Simulation summary

DFT-r2SCAN gives monoclinic yttrium hafnium sulfide (Y₂HfS₅) in C2/c, monoclinic a bulk modulus of 69 GPa.

DFT-r2SCAN gives rhombohedral Mo₆ThAs₂Te₆ in R3̄, rhombohedral a bulk modulus of 75 GPa.